Calculated properties

[HISS] O vacancy in the vicinity of the a-InGa3Zn2O8/a-HfO2 interface, 4.0 Å into the amorphous InGa3Zn2O8 from interface 2, at a site bonded to 1 Ga + 3 In (remark: one site in one model; the glass itself may hold the carrier; includes a wider rearrangement of the stack; not converged with the cell's size; a lower structure may be missing; the same calculation in HSE06 missed its lab check): transition level above valence band of amorphous InGa3Zn2O8 (+2/0) = 3.57 eV